Relaxed structures from a DFT study of interstitial Cu at the intrinsic stacking fault on (111) in SiC (F-43m)

They can include metastable forms, forms that only their symmetry keeps from distorting, and reference structures, such as a clean host or a free molecule. Many lattices were held, and may come from another functional. Learned potentials proposed many of the starting structures, and made any amorphous part.

A periodic cell with the fault and a point defect at one site (132 C, 1 Cu and 132 Si atoms, charge +1), relaxed in r2SCAN:
265
Lattice="9.2362 -5.3325 0 0 10.6651 0 0 0 27.6685" pbc="T T T"
Cu 3.078 1.782 0.644
C 7.692 -2.664 1.878
C 0 0 1.88
C 3.079 -0.031 1.904
C 6.157 0 1.88
C 9.232 0.003 1.878
C 1.512 2.681 1.903
C 4.645 2.681 1.903
C 7.702 2.668 1.878
C 3.079 5.332 1.88
C 6.162 5.336 1.878
C 1.539 7.993 1.878
C 4.619 7.993 1.878
Si 6.158 -3.555 2.517
Si 9.222 -3.56 2.522
Si 4.629 -0.899 2.522
Si 7.696 -0.889 2.516
Si 6.172 1.773 2.522
Si 7.698 4.444 2.516
Si 1.536 4.458 2.522
Si 4.622 4.458 2.522
Si 0 7.11 2.517
Si 3.079 7.109 2.516
Si 1.528 9.765 2.522
Si 3.079 1.776 2.719
C 6.158 -3.555 4.399
C 9.234 -3.558 4.405
C 4.621 -0.889 4.405
C 7.699 -0.89 4.398
C 6.16 1.775 4.405
C 1.541 4.446 4.405
C 4.617 4.446 4.405
C 7.695 4.443 4.398
C 0 7.11 4.399
C 3.079 7.112 4.398
C 1.536 9.776 4.405
C 3.079 1.777 4.513
Si 3.079 -1.778 5.035
Si 6.162 -1.78 5.036
Si 7.701 0.886 5.036
Si 0 3.555 5.035
Si 6.158 3.555 5.035
Si 9.232 3.553 5.036
Si 1.54 6.226 5.036
Si 4.618 6.226 5.036
Si 7.693 6.218 5.036
Si 1.515 0.875 5.067
Si 4.642 0.875 5.067
Si 3.079 3.583 5.067
C 3.079 -1.777 6.915
C 6.16 -1.778 6.916
C 1.533 0.885 6.934
C 4.625 0.885 6.934
C 7.699 0.887 6.916
C 0 3.555 6.915
C 3.079 3.563 6.934
C 6.157 3.555 6.915
C 9.234 3.554 6.916
C 1.54 6.223 6.916
C 4.618 6.223 6.916
C 7.695 6.22 6.916
Si 4.619 -2.665 7.547
Si 7.697 -2.668 7.547
Si 7.696 2.665 7.547
Si 0.001 5.333 7.547
Si 6.156 5.333 7.547
Si 1.539 8 7.547
Si 3.079 -0.003 7.554
Si 6.164 -0.004 7.555
Si 1.537 2.668 7.554
Si 4.621 2.668 7.554
Si 3.079 5.34 7.555
Si 9.23 5.329 7.555
C 4.618 -2.665 9.427
C 7.697 -2.667 9.428
C 3.078 -0.001 9.431
C 6.16 -0.002 9.432
C 1.538 2.667 9.431
C 4.618 2.667 9.432
C 7.696 2.666 9.427
C 0.001 5.332 9.427
C 3.078 5.336 9.432
C 6.156 5.332 9.427
C 9.233 5.331 9.432
C 1.539 8 9.427
Si 6.157 -3.555 10.056
Si 9.235 -3.556 10.058
Si 4.619 -0.889 10.058
Si 7.699 -0.89 10.058
Si 3.078 1.778 10.059
Si 6.158 1.777 10.058
Si 1.539 4.445 10.059
Si 4.618 4.445 10.058
Si 7.694 4.443 10.058
Si 0 7.11 10.056
Si 3.079 7.113 10.058
Si 1.538 9.776 10.058
C 6.157 -3.555 11.937
C 9.235 -3.555 11.939
C 1.539 -0.889 11.938
C 4.618 -0.889 11.939
C 7.697 -0.889 11.939
C 3.078 1.778 11.939
C 6.157 1.778 11.939
C 1.539 4.444 11.939
C 4.618 4.444 11.939
C 7.695 4.443 11.939
C 0 7.11 11.937
C 3.078 7.111 11.939
Si 7.696 -4.444 12.569
Si 3.078 -1.777 12.57
Si 6.157 -1.777 12.569
Si 1.538 0.889 12.569
Si 4.618 0.889 12.569
Si 7.697 0.889 12.569
Si 0 3.555 12.57
Si 3.078 3.555 12.569
Si 6.157 3.555 12.57
Si 9.235 3.555 12.569
Si 1.539 6.222 12.569
Si 4.618 6.222 12.569
C 7.696 -4.444 14.457
C 3.078 -1.777 14.457
C 6.157 -1.777 14.457
C 1.538 0.889 14.457
C 4.618 0.889 14.457
C 7.696 0.889 14.457
C -0.001 3.555 14.457
C 3.078 3.555 14.457
C 6.157 3.555 14.457
C 1.539 6.222 14.457
C 4.618 6.222 14.457
C -0.001 8.888 14.457
Si 6.157 -3.555 15.085
Si 1.539 -0.889 15.085
Si 4.618 -0.889 15.085
Si 7.696 -0.888 15.085
Si -0.001 1.778 15.085
Si 3.078 1.778 15.084
Si 6.157 1.778 15.085
Si 1.539 4.444 15.085
Si 4.618 4.444 15.085
Si 7.696 4.444 15.085
Si 0 7.11 15.085
Si 3.078 7.11 15.085
C 6.157 -3.555 16.975
C 1.539 -0.889 16.975
C 4.618 -0.888 16.975
C 7.696 -0.888 16.975
C 0 1.778 16.975
C 3.078 1.778 16.973
C 6.157 1.778 16.975
C 1.539 4.444 16.975
C 4.618 4.444 16.975
C 7.697 4.444 16.975
C 0 7.11 16.975
C 3.079 7.11 16.975
Si 7.697 -4.443 17.596
Si 3.079 -1.777 17.596
Si 6.157 -1.777 17.596
Si 1.54 0.889 17.595
Si 4.618 0.889 17.595
Si 7.697 0.889 17.596
Si 0 3.555 17.596
Si 3.079 3.555 17.595
Si 6.158 3.555 17.596
Si 1.539 6.221 17.596
Si 4.618 6.221 17.596
Si 0 8.888 17.596
C 7.697 -4.443 19.483
C 3.079 -1.778 19.483
C 6.157 -1.777 19.483
C 1.54 0.889 19.481
C 4.617 0.89 19.481
C 7.696 0.889 19.483
C 0 3.556 19.483
C 3.079 3.555 19.481
C 6.158 3.556 19.483
C 1.539 6.221 19.483
C 4.618 6.221 19.483
C 0 8.888 19.483
Si 4.618 -2.667 20.103
Si 7.696 -2.666 20.104
Si 0.001 0.001 20.101
Si 3.079 0.001 20.102
Si 6.156 0.001 20.101
Si 1.539 2.667 20.102
Si 4.618 2.667 20.103
Si 7.697 2.667 20.103
Si -0.001 5.333 20.104
Si 3.079 5.331 20.101
Si 6.158 5.333 20.104
Si 1.539 7.998 20.103
C 7.695 -2.664 21.994
C 0.003 0.002 21.991
C 3.079 0 21.993
C 6.154 0.002 21.991
C 9.234 0.001 21.994
C 1.539 2.667 21.993
C 4.618 2.667 21.993
C 7.699 2.668 21.994
C 3.079 5.329 21.991
C 6.16 5.334 21.994
C 1.54 7.997 21.994
C 4.618 7.997 21.994
Si 6.157 -3.555 22.616
Si 9.235 -3.553 22.61
Si 1.54 -0.89 22.61
Si 4.617 -0.89 22.61
Si 7.691 -0.885 22.609
Si 3.079 1.778 22.612
Si 6.159 1.78 22.61
Si 1.537 4.444 22.61
Si 4.62 4.444 22.61
Si 7.703 4.448 22.609
Si 0 7.111 22.616
Si 3.079 7.103 22.609
C 6.158 -3.555 24.51
C 9.234 -3.549 24.504
C 4.614 -0.893 24.504
C 7.682 -0.88 24.499
C 3.079 1.778 24.506
C 6.16 1.783 24.504
C 1.534 4.443 24.504
C 4.624 4.443 24.504
C 7.712 4.452 24.499
C 0 7.11 24.51
C 3.079 7.094 24.499
C 1.543 9.772 24.504
Si 7.699 -4.438 25.13
Si 6.152 -1.778 25.131
Si 9.216 -1.766 25.098
Si 1.537 0.887 25.115
Si 4.621 0.887 25.115
Si 7.695 0.894 25.13
Si 3.079 3.558 25.115
Si 6.178 3.567 25.098
Si 1.536 6.217 25.131
Si 4.622 6.217 25.131
Si 0.006 8.887 25.131
Si 3.079 8.865 25.099
C 7.704 -4.43 27.026
C 6.142 -1.778 27.026
C 9.151 -1.728 26.991
C 1.515 0.875 27.003
C 4.642 0.875 27.003
C 7.69 0.903 27.026
C 3.079 3.582 27.003
C 6.243 3.604 26.991
C 1.531 6.209 27.026
C 4.626 6.209 27.027
C 3.079 8.791 26.992
C 0.016 8.887 27.026
Si 3.079 -0.178 27.589
Si 1.382 2.756 27.587
Si 4.774 2.755 27.587
Si 7.663 -2.664 27.661
Si 6.165 -0.004 27.661
Si 9.218 0.028 27.661
Si 7.731 2.668 27.661
Si 3.079 5.342 27.661
Si 9.228 5.328 27.661
Si 6.176 5.361 27.661
Si 1.525 7.969 27.661
Si 4.633 7.969 27.661

A periodic cell with the fault and a point defect at one site (132 C, 1 Cu and 132 Si atoms, charge +1), relaxed in r2SCAN:
265
Lattice="9.2362 -5.3325 0 0 10.6651 0 0 0 27.6685" pbc="T T T"
Cu 1.539 0.891 1.245
C 7.672 -2.651 1.877
C 3.143 -0.037 1.907
C 6.163 0.002 1.88
C 9.233 0.005 1.88
C 1.539 2.743 1.908
C 4.642 2.681 1.876
C 7.695 2.662 1.88
C 3.082 5.338 1.88
C 6.152 5.334 1.88
C 9.172 5.296 1.907
C 1.539 7.972 1.876
C 4.62 7.995 1.88
Si 4.649 -0.906 2.527
Si 7.696 -0.876 2.516
Si 6.168 1.773 2.516
Si 9.226 1.772 2.516
Si 7.665 4.427 2.527
Si 1.539 4.481 2.527
Si 4.619 4.457 2.516
Si 3.089 7.105 2.516
Si 6.147 7.106 2.516
Si 9.152 -3.506 2.583
Si 3.163 1.827 2.583
Si 1.539 9.681 2.583
C 6.158 -3.556 4.399
C 9.23 -3.55 4.429
C 4.625 -0.892 4.406
C 7.699 -0.887 4.399
C 3.085 1.782 4.429
C 6.157 1.777 4.399
C 9.235 1.78 4.399
C 4.616 4.445 4.399
C 7.69 4.441 4.406
C 1.539 4.453 4.406
C 3.08 7.112 4.399
C 1.539 9.77 4.429
Si 3.09 -1.783 5.047
Si 6.163 -1.78 5.039
Si 1.539 0.89 5.043
Si 4.629 0.883 5.047
Si 7.697 0.89 5.035
Si 9.225 3.55 5.047
Si 0 3.569 5.047
Si 3.078 3.569 5.047
Si 6.152 3.553 5.039
Si 1.539 6.229 5.039
Si 4.618 6.222 5.035
Si 7.686 6.215 5.047
C 3.082 -1.778 6.921
C 6.16 -1.778 6.917
C 1.539 0.889 6.918
C 4.621 0.888 6.921
C 7.697 0.89 6.915
C 0 3.559 6.921
C 3.078 3.559 6.921
C 6.155 3.554 6.917
C 9.234 3.554 6.921
C 1.539 6.225 6.917
C 4.618 6.222 6.915
C 7.694 6.22 6.921
Si 9.235 -5.333 7.551
Si 4.621 -2.667 7.55
Si 7.697 -2.666 7.551
Si 3.08 0 7.551
Si 6.16 -0.001 7.55
Si 1.539 2.669 7.551
Si 4.618 2.667 7.551
Si 7.694 2.666 7.55
Si 0 5.336 7.55
Si 3.079 5.336 7.55
Si 6.155 5.332 7.55
Si 1.539 8 7.551
C 4.619 -2.666 9.429
C 7.698 -2.666 9.429
C 0 0 9.429
C 3.079 0.001 9.429
C 6.159 0 9.429
C 1.539 2.667 9.429
C 4.618 2.667 9.429
C 7.696 2.666 9.429
C 0 5.334 9.429
C 3.079 5.334 9.429
C 6.157 5.332 9.429
C 1.539 8 9.429
Si 6.158 -3.555 10.058
Si 1.54 -0.888 10.058
Si 4.619 -0.889 10.057
Si 7.698 -0.888 10.058
Si 0 1.778 10.058
Si 3.079 1.778 10.058
Si 6.157 1.778 10.058
Si 1.539 4.445 10.057
Si 4.618 4.444 10.058
Si 7.696 4.444 10.057
Si 0 7.111 10.058
Si 3.079 7.111 10.058
C 6.158 -3.555 11.938
C 1.539 -0.888 11.938
C 4.618 -0.888 11.937
C 7.697 -0.889 11.938
C 0 1.778 11.938
C 3.079 1.778 11.938
C 6.157 1.778 11.938
C 1.54 4.444 11.938
C 4.618 4.444 11.938
C 7.697 4.444 11.938
C 0 7.111 11.938
C 3.079 7.111 11.938
Si 7.697 -4.444 12.57
Si 3.079 -1.777 12.57
Si 6.158 -1.777 12.569
Si 1.54 0.889 12.57
Si 4.618 0.889 12.57
Si 7.697 0.889 12.57
Si 0 3.555 12.57
Si 3.079 3.555 12.57
Si 6.157 3.555 12.569
Si 1.54 6.222 12.57
Si 4.618 6.222 12.57
Si 0 8.888 12.57
C 7.697 -4.444 14.457
C 3.079 -1.777 14.457
C 6.158 -1.777 14.457
C 1.539 0.889 14.457
C 4.618 0.889 14.457
C 7.697 0.889 14.457
C 0 3.555 14.457
C 3.079 3.555 14.457
C 6.158 3.555 14.457
C 1.539 6.222 14.457
C 4.618 6.222 14.457
C 0 8.888 14.457
Si 6.158 -3.555 15.085
Si 1.539 -0.889 15.085
Si 4.618 -0.889 15.085
Si 7.697 -0.889 15.085
Si 0 1.778 15.085
Si 3.079 1.778 15.085
Si 6.158 1.778 15.085
Si 1.539 4.444 15.085
Si 4.618 4.444 15.085
Si 7.697 4.444 15.085
Si 0 7.11 15.085
Si 3.079 7.11 15.085
C 6.157 -3.555 16.975
C 1.539 -0.889 16.975
C 4.618 -0.889 16.975
C 7.697 -0.889 16.975
C 0 1.778 16.975
C 3.079 1.778 16.975
C 6.158 1.778 16.975
C 1.539 4.444 16.975
C 4.618 4.444 16.975
C 7.697 4.444 16.975
C 0 7.11 16.975
C 3.079 7.11 16.975
Si 7.697 -4.444 17.596
Si 3.079 -1.777 17.596
Si 6.157 -1.777 17.596
Si 1.539 0.889 17.596
Si 4.618 0.889 17.596
Si 7.697 0.889 17.597
Si 0 3.555 17.596
Si 3.079 3.555 17.596
Si 6.158 3.555 17.596
Si 1.539 6.221 17.596
Si 4.618 6.221 17.597
Si 0 8.888 17.596
C 7.697 -4.443 19.483
C 3.078 -1.777 19.483
C 6.156 -1.777 19.483
C 1.539 0.889 19.483
C 4.618 0.889 19.483
C 7.697 0.889 19.484
C 0 3.555 19.483
C 3.079 3.555 19.483
C 6.158 3.556 19.483
C 1.539 6.22 19.483
C 4.618 6.222 19.484
C 0 8.888 19.483
Si 4.617 -2.666 20.105
Si 7.696 -2.665 20.103
Si 0 0 20.103
Si 3.079 0 20.103
Si 6.157 0.001 20.104
Si 1.539 2.667 20.103
Si 4.619 2.667 20.103
Si 7.697 2.667 20.105
Si 0 5.332 20.104
Si 3.079 5.332 20.105
Si 6.158 5.333 20.104
Si 1.539 7.998 20.103
C 4.616 -2.665 21.995
C 7.694 -2.664 21.993
C 0 0.001 21.993
C 3.079 0.001 21.993
C 6.156 0.002 21.995
C 1.539 2.667 21.994
C 4.621 2.668 21.993
C 7.699 2.667 21.995
C -0.001 5.331 21.995
C 3.079 5.331 21.995
C 6.159 5.335 21.995
C 1.539 7.996 21.993
Si 6.155 -3.553 22.613
Si 9.233 -3.553 22.608
Si 4.618 -0.888 22.614
Si 7.694 -0.887 22.613
Si 3.082 1.78 22.608
Si 6.16 1.78 22.613
Si 1.539 4.444 22.614
Si 4.621 4.446 22.613
Si 7.697 4.445 22.614
Si 0 7.108 22.614
Si 3.078 7.108 22.614
Si 1.539 9.773 22.608
C 6.153 -3.551 24.506
C 9.231 -3.552 24.5
C 4.617 -0.888 24.509
C 7.692 -0.886 24.506
C 3.083 1.781 24.5
C 6.162 1.781 24.506
C 1.539 4.444 24.509
C 4.623 4.447 24.506
C 7.698 4.445 24.509
C 0 7.105 24.506
C 3.078 7.105 24.506
C 1.539 9.771 24.5
Si 7.689 -4.439 25.117
Si 6.156 -1.776 25.131
Si 9.229 -1.772 25.117
Si 1.539 0.89 25.09
Si 4.626 0.894 25.117
Si 7.697 0.889 25.131
Si 3.086 3.56 25.117
Si 6.159 3.557 25.131
Si 1.539 6.22 25.132
Si 4.618 6.222 25.131
Si -0.001 8.88 25.117
Si 3.079 8.88 25.117
C 1.539 0.89 26.945
C 6.157 -1.776 27.028
C 9.216 -1.757 27.013
C 4.645 0.898 27.014
C 7.697 0.89 27.026
C 9.23 3.529 27.013
C 3.099 3.575 27.014
C 6.158 3.556 27.028
C 1.539 6.222 27.028
C 4.618 6.222 27.026
C 7.67 6.23 27.014
C 3.085 8.861 27.013
Si 3.164 -0.048 27.584
Si 1.539 2.766 27.584
Si 9.151 5.284 27.584
Si 7.691 -2.662 27.654
Si 6.172 -0.002 27.658
Si 9.232 0.015 27.658
Si 4.624 2.67 27.654
Si 7.687 2.656 27.658
Si 3.083 5.348 27.658
Si 6.143 5.33 27.658
Si 1.539 7.993 27.654
Si 4.628 7.989 27.658

A periodic cell with the fault and a point defect at one site (132 C, 1 Cu and 132 Si atoms, charge +1), relaxed in r2SCAN:
265
Lattice="9.2362 -5.3325 0 0 10.6651 0 0 0 27.6685" pbc="T T T"
C 4.617 -2.666 1.873
C 7.696 -2.665 1.873
C 0.001 0.001 1.871
C 3.078 0.001 1.871
C 6.157 0.001 1.873
C 1.539 2.666 1.871
C 4.618 2.667 1.873
C 7.697 2.667 1.873
C 0 5.333 1.872
C 3.079 5.332 1.873
C 6.158 5.334 1.873
C 1.539 7.999 1.873
Si 6.157 -3.554 2.493
Si 1.539 -0.888 2.492
Si 4.617 -0.888 2.491
Si 7.696 -0.888 2.492
Si 0 1.778 2.492
Si 3.079 1.778 2.492
Si 6.158 1.779 2.493
Si 1.539 4.443 2.491
Si 4.619 4.445 2.493
Si 7.698 4.445 2.491
Si 0 7.11 2.492
Si 3.079 7.11 2.492
C 6.156 -3.553 4.383
C 1.54 -0.888 4.382
C 4.615 -0.886 4.38
C 7.695 -0.887 4.383
C 0 1.779 4.382
C 3.079 1.778 4.383
C 6.159 1.78 4.383
C 1.539 4.441 4.38
C 4.62 4.445 4.383
C 7.701 4.447 4.38
C 0 7.109 4.383
C 3.078 7.109 4.383
Si 7.696 -4.441 4.999
Si 6.151 -1.773 4.997
Si 9.234 -1.776 4.999
Si 1.54 0.89 5.001
Si 4.619 0.891 4.999
Si 7.697 0.89 5.004
Si 3.081 3.556 4.999
Si 6.164 3.559 4.997
Si 1.539 6.215 4.997
Si 4.618 6.222 5.004
Si 0.001 8.887 4.999
Si 3.078 8.887 4.999
C 7.695 -4.438 6.892
C 6.143 -1.769 6.887
C 9.23 -1.778 6.892
C 1.54 0.89 6.895
C 4.62 0.895 6.892
C 7.697 0.89 6.899
C 3.085 3.555 6.892
C 6.172 3.564 6.887
C 1.539 6.205 6.887
C 4.618 6.222 6.899
C 0.004 8.884 6.892
C 3.075 8.884 6.892
Si 7.677 -2.654 7.486
Si 3.081 -0.001 7.503
Si 6.155 0.006 7.518
Si 9.233 -0.004 7.518
Si 1.539 2.67 7.503
Si 4.638 2.679 7.486
Si 7.703 2.667 7.518
Si 3.082 5.329 7.518
Si 6.16 5.339 7.518
Si 9.234 5.332 7.503
Si 1.539 7.976 7.486
Si 4.612 7.999 7.518
C 7.611 -2.616 9.378
C 3.103 -0.013 9.391
C 6.15 0.014 9.413
C 9.228 -0.013 9.413
C 1.539 2.694 9.391
C 4.704 2.716 9.378
C 7.712 2.666 9.413
C 3.087 5.32 9.413
C 6.165 5.347 9.413
C 9.212 5.319 9.391
C 1.539 7.9 9.378
C 4.602 7.999 9.413
Si 9.08 -3.464 9.974
Si 4.626 -0.893 10.048
Si 7.678 -0.86 10.047
Si 9.221 1.748 10.047
Si 6.191 1.78 10.047
Si 3.235 1.868 9.974
Si 7.689 4.44 10.048
Si 1.539 4.453 10.048
Si 4.637 4.472 10.047
Si 3.093 7.08 10.047
Si 6.124 7.113 10.047
Si 1.54 9.596 9.974
Cu 1.539 0.889 10.693
C 6.152 -3.552 11.931
C 4.616 -0.888 11.935
C 7.691 -0.885 11.931
C 6.163 1.781 11.931
C 1.539 4.442 11.935
C 4.624 4.447 11.931
C 7.698 4.445 11.935
C 0 7.104 11.931
C 3.079 7.104 11.931
C 9.209 -3.539 11.955
C 3.107 1.794 11.954
C 1.539 9.745 11.954
Si 6.156 -1.776 12.574
Si 9.23 -1.764 12.58
Si 4.633 0.887 12.58
Si 7.697 0.889 12.574
Si 9.227 3.544 12.579
Si 3.085 3.569 12.58
Si 6.159 3.556 12.574
Si 1.539 6.219 12.574
Si 4.618 6.221 12.574
Si 7.682 6.22 12.58
Si 3.087 8.876 12.579
Si 1.539 0.889 12.773
C 3.08 -1.778 14.467
C 6.157 -1.778 14.461
C 4.62 0.888 14.467
C 7.697 0.889 14.46
C 0 3.557 14.467
C 3.079 3.557 14.467
C 6.157 3.555 14.461
C 9.235 3.554 14.467
C 1.539 6.221 14.461
C 4.618 6.221 14.46
C 7.695 6.22 14.467
C 1.539 0.889 14.57
Si 9.212 -3.541 15.132
Si 4.62 -0.89 15.105
Si 7.694 -0.886 15.101
Si 3.102 1.791 15.132
Si 6.161 1.778 15.101
Si 9.235 1.774 15.101
Si 1.539 4.446 15.105
Si 4.62 4.446 15.101
Si 7.694 4.442 15.105
Si 3.08 7.107 15.101
Si 6.154 7.111 15.101
Si 1.539 9.749 15.132
C 6.156 -3.554 16.987
C 9.23 -3.552 17.004
C 4.618 -0.889 16.989
C 7.696 -0.888 16.987
C 3.085 1.781 17.005
C 6.159 1.778 16.987
C 1.539 4.443 16.989
C 4.619 4.445 16.987
C 7.697 4.444 16.989
C 0 7.109 16.987
C 3.079 7.109 16.987
C 1.539 9.769 17.004
Si 6.157 -1.777 17.619
Si 9.234 -1.773 17.625
Si 1.539 0.889 17.625
Si 4.623 0.888 17.625
Si 7.697 0.889 17.618
Si 3.081 3.56 17.625
Si 6.158 3.555 17.619
Si 9.233 3.551 17.625
Si 1.539 6.221 17.619
Si 4.618 6.221 17.618
Si 7.692 6.22 17.625
Si 3.082 8.883 17.625
C 3.08 -1.779 19.501
C 6.158 -1.778 19.498
C 1.539 0.889 19.501
C 4.62 0.888 19.501
C 7.697 0.889 19.497
C 0 3.557 19.501
C 3.079 3.557 19.501
C 6.157 3.555 19.498
C 9.235 3.554 19.501
C 1.539 6.222 19.498
C 4.618 6.221 19.497
C 7.695 6.221 19.501
Si 4.619 -2.667 20.129
Si 7.696 -2.666 20.129
Si 3.08 -0.001 20.129
Si 6.159 -0.001 20.129
Si 1.539 2.667 20.13
Si 4.618 2.666 20.129
Si 7.695 2.666 20.129
Si 0 5.334 20.129
Si 3.078 5.334 20.129
Si 6.156 5.332 20.129
Si 9.235 5.332 20.13
Si 1.539 7.998 20.129
C 4.619 -2.666 22.01
C 7.697 -2.666 22.01
C 0 0 22.01
C 3.079 0 22.01
C 6.158 0 22.01
C 1.539 2.667 22.01
C 4.618 2.667 22.01
C 7.696 2.666 22.01
C 0 5.333 22.01
C 3.079 5.333 22.01
C 6.157 5.332 22.01
C 1.539 7.999 22.01
Si 6.157 -3.555 22.637
Si 1.539 -0.889 22.637
Si 4.618 -0.889 22.637
Si 7.697 -0.889 22.637
Si 0 1.778 22.637
Si 3.079 1.778 22.637
Si 6.157 1.777 22.637
Si 1.539 4.445 22.637
Si 4.618 4.444 22.637
Si 7.696 4.444 22.637
Si 0 7.111 22.637
Si 3.079 7.11 22.637
C 6.157 -3.555 24.521
C 1.539 -0.888 24.52
C 4.618 -0.888 24.52
C 7.697 -0.888 24.521
C 0 1.778 24.52
C 3.079 1.778 24.52
C 6.157 1.778 24.521
C 1.539 4.444 24.52
C 4.618 4.444 24.521
C 7.697 4.444 24.521
C 0 7.111 24.521
C 3.078 7.11 24.521
Si 7.697 -4.443 25.145
Si 3.078 -1.777 25.145
Si 6.157 -1.777 25.145
Si 1.539 0.889 25.144
Si 4.618 0.889 25.145
Si 7.697 0.889 25.145
Si 0 3.555 25.145
Si 3.079 3.555 25.145
Si 6.157 3.555 25.145
Si 1.539 6.222 25.145
Si 4.618 6.222 25.145
Si 0 8.888 25.145
C 7.697 -4.443 27.031
C 3.078 -1.777 27.031
C 6.157 -1.777 27.031
C 1.539 0.889 27.03
C 4.618 0.889 27.031
C 7.696 0.889 27.031
C 0 3.555 27.031
C 3.078 3.555 27.031
C 6.157 3.556 27.031
C 1.539 6.222 27.031
C 4.618 6.222 27.031
C 0 8.888 27.031
Si 4.618 -2.666 27.653
Si 7.696 -2.666 27.653
Si 0 0.001 27.652
Si 3.078 0.001 27.652
Si 6.157 0.001 27.653
Si 1.539 2.666 27.652
Si 4.618 2.667 27.653
Si 7.697 2.667 27.653
Si -0.001 5.333 27.653
Si 3.079 5.333 27.653
Si 6.157 5.333 27.653
Si 1.539 7.999 27.653
